Formula & System & Functional & Remark & Initial-state ΔBE(O 1s) vs. the O mean in the defect-free film [eV] & Initial-state O 1s core-level shift (CLS) from the same atom's binding energy in the pristine structure [eV] \\
\hline
amorphous Ga-Zn oxide (Ga:Zn = 5:1) & O atom (bonded to 3 Ga; 2.94 Å from the defect) at an O vacancy holding two H (charge 0; as two H on metals; the missing O was bonded to 3 Ga; nearest metals Ga at 1.7 Å, Ga at 1.9 Å, Ga at 2.3 Å, Ga at 3.3 Å and Ga at 3.4 Å) & DFT-r2SCAN & not checked against measurements; a learned potential made the glass; with the core hole its sign may differ & -0.13 & -0.03 \\